Calculated properties

La4SeBr5 (space group C2/m) / r2SCAN+rVV10 / interband part of Im ε(ω) at a photon energy of 0.5 eV 22 / interband part of Im ε(ω) at a photon energy of 0.75 eV 20 / interband part of Im ε(ω) at a photon energy of 1 eV 20 / interband part of Im ε(ω) at a photon energy of 1.25 eV 13 / interband part of Im ε(ω) at a photon energy of 1.5 eV 9.6 / interband part of Im ε(ω) at a photon energy of 2 eV 4.7